Calculated properties

| formula | symmetry | functional | remark | result |
|---|---|---|---|---|
| Ca2BrF3 | Pn-3m | HSE | doubtful | hole mass (harmonic mean over directions) 1.090 m_e |
| MgScNS | P4/mmm | r²SCAN | - | hole mass (harmonic mean over directions) 0.365 m_e |
| BeZnSi2SbP3 | P1 | GGA-PBEsol | - | hole mass (harmonic mean over directions) 0.250 m_e; shear modulus (Hill average) 53.70 GPa; Young's modulus (Hill average) 132.7 GPa; highest zone-centre vibration of the computed cell 559.5 cm⁻¹; energy of mixing from BeZnSi2P4 and BeZnSi2Sb4 in the I-4 structure 42.36 meV/atom; Poisson's ratio (Hill average) 0.235 |
| MgZnPoTe | Cc | SCAN | - | hole mass (harmonic mean over directions) 0.251 m_e |
| LiGaSi | P63/mmc | rSCAN | - | hole mass (harmonic mean over directions) 0.279 m_e |
| BeCdGeS3O | P1 | r²SCAN | doubtful | hole mass (harmonic mean over directions) 1.577 m_e |
| CdYAsSe | R3m | r²SCAN | - | hole mass (harmonic mean over directions) 1.487 m_e |
| barium tantalum sulfide BaTa2S6 | P-31m | TPSS | doubtful | hole mass (harmonic mean over directions) 0.592 m_e |
| Ag4Cl3Br | I-42m | r²SCAN | - | hole mass (harmonic mean over directions) 0.851 m_e |
| InSbS3 | Pmn21 | LDA | - | hole mass (harmonic mean over directions) 1.292 m_e |
| cesium iridium telluride CsIrTe2 | R-3m | mBJ | - | hole mass (harmonic mean over directions) 0.883 m_e |
| HgIn2Te3Se | Cm | HSE12 | - | hole mass (harmonic mean over directions) 0.297 m_e; shear modulus (Hill average) 15.79 GPa; Young's modulus (Hill average) 40.18 GPa; highest zone-centre vibration of the computed cell 197.0 cm⁻¹; energy of mixing from HgIn2Se4 and HgIn2Te4 in the P-42m structure 6.617 meV/atom; Poisson's ratio (Hill average) 0.272 |
| Ba2Ag5YSe5S | Cm | BEEF-vdW | - | hole mass (harmonic mean over directions) 0.581 m_e |
| cesium lithium telluride CsLiTe | P4/nmm | TPSS | - | hole mass (harmonic mean over directions) 0.771 m_e |
| cadmium mercury beryllium telluride CdHgBe2Te4 | P3m1 | AM05 | - | hole mass (harmonic mean over directions) 0.187 m_e |
| cesium iridium selenide CsIrSe2 | R-3m | r²SCAN | - | hole mass (harmonic mean over directions) 0.697 m_e |